When In2NSb in P-4m2 is calculated with r2SCAN, the volume is 24 Å³/atom.
When Zr2CP in P-3m1 is calculated with PET-OMat-S (machine-learned potential), the volume is 16 Å³/atom.